Simulation summary

[DFT (r2SCAN)] O4RuV (P2_1/c, monoclinic): highest magnetic moment on any atom = 0.54 μ_B, magnetic polarization J = 0.09 T, unsigned degree of spin polarisation at E_F = 47 %, ferromagnetic stabilization energy relative to the lowest competing magnetic order = -8 meV per magnetic atom
[Boltzmann equation in r²SCAN] AlAs2BrRb2Zn (I-4m2, tetragonal), temperature: 300: average lattice thermal conductivity at 300 K from the Boltzmann transport equation with r2SCAN = 1.44 W m-1 K-1, smallest principal value of the lattice thermal conductivity tensor at 300 K from the Boltzmann transport equation with r²SCAN = 0.54 W m-1 K-1, κ_L,max/κ_L,min at 300 K (r2SCAN, BTE) = 3.51, average frequency-normalised phonon broadening at 300 K at the r2SCAN level = 2.6 %, wave-like tunneling fraction of the lattice thermal conductivity at 300 K from the Boltzmann transport equation with r2SCAN = 8.54 %
[PBEsol, with HSE06's band energies] stannite-type Cu2Se4SiZn, carriers: electrons: electron mobility along the highest-mobility axis (full matrix elements) = 1500 cm2/V·s, electron mobility perpendicular to the c axis in a tetragonal, trigonal or hexagonal crystal = 1300 cm2/V·s, μ_n (∥ c) = 1500 cm2/V·s, n-type weighted mobility μ_n(m_d*/m_0)^(3/2) = 80 cm2/V·s, electron momentum scattering time = 130 fs, absolute value of the Seebeck coefficient S at n = 10¹⁸ cm⁻³ (n-type, same model) = 220 μV/K
[r²SCAN+D4] AsPt6SbTe2 (10-13) surface (P-6m2, hexagonal): γ_surf = 0.92 J/m2
[DFT (r2SCAN)] KO2Sc (R-3m, rhombohedral): volume per atom = 13.6 Å³/atom
[DFT (r2SCAN)] AlBeNO3Si (P2_1/m, monoclinic): B_0 = 191 GPa
[DFT (r2SCAN)] Ge2Rh (Fm-3m, cubic): volume per atom = 17.0 Å³/atom
[r²SCAN+rVV10] BeMgTe2 (I-42d, tetragonal): D_calc = 4.37 g/cm3, energy above the lowest-energy combination of other phases = 38 meV per atom, E_coh per atom = 3.38 eV/atom
[DFT (r2SCAN)] Co3InSnS2 (R-3m): B_0 = 114 GPa
[DFT (PBEsol)] C4K3S (R-3m, rhombohedral): volume per atom = 24.0 Å³/atom
[r²SCAN+rVV10] MgHgSn2As4 (I-4), (123) surface: γ_surf = 0.71 J/m2
[a calculation of effective masses (r²SCAN on HSE06's structure, without spin-orbit coupling)] Zn2GaPN4 (Pmn21): energy separation between the CBM and the opposite-spin conduction band edge = 0.00 eV, energy separation to the next conduction band at the CBM = 1.88 eV, smallest energy separation to the next band among states near the valence band maximum = 0.27 eV, minimum eigenvalue of the hole effective-mass tensor = 0.53 m_e, largest principal effective mass of holes = 3.70 m_e, energy separation between the VBM and the opposite-spin valence band edge = 0.00 eV
[DFT (r2SCAN)] VW (Pm-3m), (110) surface: work function Φ = 4.88 eV
[r²SCAN, harmonic] BeSiTi (P6_3/mmc, hexagonal): lowest zone-centre optical mode frequency calculated with r2SCAN (negative if imaginary) = 246 cm⁻¹, highest q = 0 phonon frequency from the analytic part of the r2SCAN dynamical matrix = 707 cm⁻¹, lowest phonon frequency at cell-doubling wave vectors from r2SCAN (negative values denote imaginary modes) = 107 cm⁻¹, softest unstable phonon frequency calculated with the r2SCAN functional (negative, or 0 if there is none) = 0 cm⁻¹, highest phonon frequency calculated with r2SCAN = 741 cm⁻¹, ⟨ω_ph⟩ (r2SCAN) = 374 cm⁻¹
[DFT (r2SCAN)] CaCuRh3Zn (P-6m2, hexagonal): B_0 = 139 GPa
[Boltzmann equation in PET-OMat, on a structure that the potential relaxed and DFT didn't] Cu2GeO4 (I4_1/amd, tetragonal), temperature: 300: coherence (tunnelling) conductivity normalised to total κ_L at 300 K (BTE, MLIP force constants) = 4.00 %, fractional four-phonon scattering rate Γ_4/Γ_tot of heat-carrying phonons at 300 K from the Boltzmann transport equation (BTE) using an ML interatomic potential = 7.0 %, thermal-conductivity-weighted median phonon mean free path at 300 K from the BTE with a machine-learning interatomic potential = 43.4 nm, phonon thermal conductivity along a at 300 K from the BTE with MLIP force constants = 18.79 W m-1 K-1, b-axis lattice thermal conductivity at 300 K (machine-learned interatomic potential, phonon BTE) = 18.79 W m-1 K-1, κ_ph ∥ c (300 K, BTE, ML potential) = 3.56 W m-1 K-1
[DFT (r2SCAN)] γ-B3BiO6 (P2_1/c, monoclinic): rigidity modulus = 112 GPa, tensile modulus = 267 GPa
[DFT (r2SCAN)] ThCoBi (F-43m), (100) surface, no spin (remark: may be polar): γ_surf = 1.20 J/m2
[r²SCAN+rVV10] As2BaBe2 (I4/mmm, tetragonal): ΔH_f = -0.80 eV/atom
[r²SCAN+D4] Hf4Ta2C5 (R-3m): B_0 = 254 GPa
[DFT (r2SCAN)] C6Hf3Ta7 (Pm, monoclinic): rigidity modulus = 157 GPa, tensile modulus = 390 GPa
[DFT (r2SCAN)] CNScTi (P4/mmm, tetragonal): rigidity modulus = 182 GPa, tensile modulus = 434 GPa
[optB88-vdW] PtS8Sn3 (P-3m1, trigonal): net magnetization = 0.00 μB per atom
[HSEsol] CaO5Ti2 (Cmcm, orthorhombic): ΔH_f = -3.33 eV/atom